CaNbO2N (Pmc2_1, orthorhombic); r2SCAN meta-GGA; electron polaron coupling constant α: 2.88; electron polaron binding energy: 227 meV